First-principles data

When Co4PtNi4 in I4/mmm is calculated with PBEsol+DMFT, the largest lasting moment of a d shell in the paramagnet is 1.095 μB, the largest instantaneous moment of a d shell is 1.708 μB and the mass enhancement of the quasiparticles is 2.542.

When a Pt substitutional on Sn in NiSnF6 in R-3 (1 in 4) is calculated with r2SCAN+rVV10, the calculated widest gap near the Fermi level is 2.217 eV and the calculated gap between filled and empty levels is 2.217 eV.

When the (110) Sc5RuPd4 surface in P4/mmm (9.1 Å film) is calculated with HSE03 (remark: doubtful), the density of states within about 0.2 eV of the Fermi level is 0.499 states/eV per atom.

We ran MACE-MPA-0 (machine-learned potential) on Ni2CuSn in Pmmm and found that its shear modulus (Hill average) is 62.04 GPa, its Young's modulus (Hill average) is 162.8 GPa, its highest zone-centre vibration of the computed cell is 222.3 cm⁻¹, its Poisson's ratio (Hill average) is 0.312, its longitudinal speed of sound in a polycrystal is 4.935 km/s and its transverse speed of sound in a polycrystal is 2.580 km/s.

We ran HSE06 on the (110) CsRbBr2F2 surface in I4mm (11.8 Å film) and found that its mean distance to the nearest neighbour is 2.549 Å, its distance between the film's outermost nuclei is 9.565 Å and its shortest distance between two atoms is 2.298 Å.

When ZrCo4Ge6 in I-42m is calculated with r2SCAN+rVV10, the formation energy is -0.22 eV per atom.

When a Sr substitutional on Zr in 1T-zirconium ditelluride in P-3m1 (1 in 9) is calculated with r2SCAN+rVV10, the substitution energy is 0.79 eV.

We ran r2SCAN on a neutral Ge vacancy defect (6-fold site) in ZrNi3Ge2Si2 in Pm (32-atom cell, from the pure elements) and found that its formation energy is 0.15 eV.

When the (110) InGaAsSb surface in P4mm (10.8 Å film) is calculated with LDA, the surface energy is 0.32 J/m².

We ran r2SCAN+rVV10 on the (110) NiBi2 surface in Pa-3 (9.2 Å film) (remark: doubtful: it includes the strain energy of another functional's geometry) and found that its surface energy is 0.74 J/m².

When Sc2Fe3RuC2P2 in Cm is calculated with r2SCAN, the mean distance from Fe to its nearest neighbour is 1.743 Å and the mean distance from Ru to its nearest neighbour is 1.848 Å.

When a neutral interstitial H atom in Hf4PdCu in P4/mmm (54-atom cell) is calculated with r2SCAN, the density of states within about 0.4 eV of the Fermi level is 0.618 states/eV per atom.

When a neutral Al vacancy defect (site 1 of 5) in aluminum nitride (AlN) in R3m (70-atom cell, N-rich) is calculated with MS1 (remark: doubtful: it includes the strain energy of another functional's geometry), the formation energy is 5.70 eV.

When the (100) surface of PdNiAu6 in I4/mmm (8.1 Å film) is calculated with SevenNet-l3i5 (machine-learned potential), the surface energy is 0.88 J/m².

When Rb2PdCl3I in Amm2 is calculated with r2SCAN (remark: doubtful), the hole mass (harmonic mean over directions) is 2.009 m_e.

When Sc4Hf4Co3IrCu4 in P-43m is calculated with PET-OMat-S (machine-learned potential), the volume is 16.4 Å³ per atom.